Computed values

GaAu₂LaSi (P4/nmm) | WC | calculated bandgap energy: 0.00 eV
Ga₂Ca₂Sr (I4/mmm), Ba dopant on a Sr site (Ba_Sr), 1 in 5 | SOGGA | mean density of states in a window of roughly ±0.4 eV centred on EF: 0.876 states/eV per atom
Sn4PtS5Se5 (Cm) | HSE06+D3(BJ) | calculated bandgap energy: 1.53 eV
CaCuSn (P-62m) | PET-OMAD-S (machine-learned potential) | bulk modulus B: 59 GPa
Ta₂Te₃, neutral vacant Te site (Va_Te) (site 3 of 3) in a sheet, 30-atom cell | r2SCAN | geometric thickness (center to center of the outermost atoms): 4.148 Å | mean outward displacement of first-shell atoms from the defect site: 0.033 Å | max. displacement of host atoms: 0.085 Å
YAgSe2 (P-421m), (100) surface, 16.6 Å film | PBEsol | calculated bandgap energy: 1.08 eV
MoSi₂ (Pnma), (001) slab, 4.2 Å film | HSE06 | calculated bandgap energy: 0.00 eV
In₂HgS₄ (I4₁/amd), neutral vacant In site (Va_In), 28-atom cell | PBEsol (remark: doubtful: the moment doesn't fit the electron count, so bands are partly filled on this k-mesh) | total spin magnetic moment of the cell: 0.584 μ_B | highest spin magnetic moment among all atomic sites: 0.092 μ_B
ferroelectric LiTaO3 (R3c), Rh substituting for Li, 1 in 8 | PBEsol | total spin magnetic moment of the cell: 2 μ_B | highest spin magnetic moment among all atomic sites: 1.354 μ_B
W₆V₅Ta (Immm), (001) slab, 6.5 Å film | PBEsol | mean density of states in a window of roughly ±0.2 eV centred on EF: 1.121 states/eV per atom
AlCuPt (P3̄m1) | EAM (force field) | lowest ω_opt(Γ) (< 0 if imaginary): 17.36 1/cm
InPt₂Mg (I4/mmm), (100) slab, 8.3 Å film | HISS | E_vac − EF: 4.14 eV
Mo₃S₅Te, I dopant on a S site (I_S) (site 3 of 5) in a sheet, 1 in 15 | r2SCAN (remark: doubtful) | electron affinity (EA): 4.16 eV
Cs3BAs2 (C2/c), (110) surface, 13.5 Å film | HSE06 | E_surf: 0.16 J/m2
GaPd₂Mn (I4/mmm) | MACE-MPA-0 (machine-learned potential) | V/N: 14.9 A^3/atom
PdTl₂ClBr₃ (Amm2), neutral Cl on the Tl site (Cl_Tl), 28-atom cell | HSE06 | calculated width of the largest electronic gap close to EF: 1.352 eV | calculated energy gap between occupied and unoccupied states: 1.352 eV